Calculated properties

1. BaMo2O6 (C2/m): r2SCAN (remark: doubtful) harmonic average of the effective mass of holes over crystal directions 2.128 mₑ
2. Cs2Cu2Cd2SeS3 (Cm): vdW-DF2 (remark: doubtful) harmonic average of the effective mass of holes over crystal directions 1.267 mₑ
3. As7O24SbZn12 (P1): HSE06 (remark: doubtful) harmonic average of the effective mass of holes over crystal directions 3.356 mₑ
4. Tl2SeBr6 (I4/m): r²SCAN+rVV10 (remark: doubtful) harmonic average of the effective mass of holes over crystal directions 1.653 mₑ
5. CdCsF5K2 (Immm): HSEsol (remark: doubtful) harmonic average of the effective mass of holes over crystal directions 1.797 mₑ
6. BaNb2O8Sn (C2/m): HSE03 (remark: doubtful) harmonic average of the effective mass of holes over crystal directions 1.804 mₑ
7. BiCl4Sb3Se4 (Cm): r²SCAN+D3(BJ) harmonic average of the effective mass of holes over crystal directions 1.002 mₑ, highest Γ-point phonon frequency of the simulation cell 226.0 cm^-1, excess enthalpy over a mechanical mixture of P21/m SbSeCl and P21/m BiSeCl -2.653 meV atom⁻¹
8. HfSe4Te (C2/m), atomically thin sheet, 3-layer slab: optB88-vdW harmonic average of the effective mass of holes over crystal directions 0.164 mₑ
9. O3PdSe (C2/m): MS0 (remark: doubtful: differences from other cells or methods may come from unequal k-meshes, smearings or other settings) harmonic average of the effective mass of holes over crystal directions 2.928 mₑ
10. LiNbOsSn (F-43m): vdW-DF3-opt1 harmonic average of the effective mass of holes over crystal directions 0.492 mₑ
11. Ba3NbO9SrTa (P3m1): PBEsol (remark: doubtful) harmonic average of the effective mass of holes over crystal directions 1.819 mₑ
12. TaNb2Se6H3 (Cm): r²SCAN+rVV10 harmonic average of the effective mass of holes over crystal directions 0.958 mₑ
13. Nb2O8Pb3 (R-3m): mBJ harmonic average of the effective mass of holes over crystal directions 1.134 mₑ
14. ZrS2Br2 (P-1), sheet, 1 layer: r²SCAN+D3(BJ)-ATM harmonic average of the effective mass of holes over crystal directions 6.235 mₑ
15. HfO8Sn3 (P2): TPSS harmonic average of the effective mass of holes over crystal directions 2.364 mₑ
16. IO2PbSb (P21/m): AM05 harmonic average of the effective mass of holes over crystal directions 1.319 mₑ
17. AuBO2 (C2/c): PBEsol+D3(BJ) harmonic average of the effective mass of holes over crystal directions 1.710 mₑ
18. Mg2Cd3Se2Te3 (I-4m2): PBEsol harmonic average of the effective mass of holes over crystal directions 0.271 mₑ, shear modulus (VRH average) 13.25 GPa, Young's modulus (Voigt–Reuss–Hill average) 36.04 GPa, elastic stiffness constant C11 65.77 GPa, elastic stiffness constant C12 25.98 GPa
19. Be2GeP4Sn (I-4): LDA harmonic average of the effective mass of holes over crystal directions 0.240 mₑ
20. ordered Hf0.6Zr0.4Se2 (C2/m): rev-vdW-DF2 harmonic average of the effective mass of holes over crystal directions 0.248 mₑ
21. Bi2Ge2O7 (C2/m): r²SCAN+D3(BJ) harmonic average of the effective mass of holes over crystal directions 1.483 mₑ
22. CaCu2GeSe4 (I-42m): WC harmonic average of the effective mass of holes over crystal directions 0.698 mₑ
23. Ca2C3 (Pnnm): PBEsol harmonic average of the effective mass of holes over crystal directions 1.382 mₑ, shear modulus (VRH average) 12.72 GPa, Young's modulus (Voigt–Reuss–Hill average) 35.85 GPa, highest Γ-point phonon frequency of the simulation cell 1681 cm^-1, Poisson's ratio (Voigt–Reuss–Hill average) 0.409, speed of sound (longitudinal, polycrystalline) 5.960 km/s
24. GaInLi2S4 (I-4): HSEsol harmonic average of the effective mass of holes over crystal directions 0.656 mₑ
25. AlGaN5Sc3 (Imm2): r²SCAN+D3(BJ)-ATM harmonic average of the effective mass of holes over crystal directions 0.442 mₑ
26. HgI2 (I41/amd), atomically thin sheet, 2-layer slab: rVV10 harmonic average of the effective mass of holes over crystal directions 0.784 mₑ
27. Cu3AgNb4O12 (P1): PBEsol (remark: doubtful) harmonic average of the effective mass of holes over crystal directions 2.779 mₑ
28. MgPRb (P4/nmm): r2SCAN harmonic average of the effective mass of holes over crystal directions 0.766 mₑ
29. BaCaZnN2 (I4mm): r2SCAN (remark: doubtful) harmonic average of the effective mass of holes over crystal directions 0.863 mₑ
30. Hf4S4Se6Zr (Cm): rVV10 harmonic average of the effective mass of holes over crystal directions 0.354 mₑ, shear modulus (VRH average) 23.38 GPa, Young's modulus (Voigt–Reuss–Hill average) 57.82 GPa, Poisson's ratio (Voigt–Reuss–Hill average) 0.237
31. As2In2ORb2 (C2/m): PBEsol (remark: doubtful) harmonic average of the effective mass of holes over crystal directions 0.320 mₑ
32. spinel GeMg2O4: mBJ harmonic average of the effective mass of holes over crystal directions 1.095 mₑ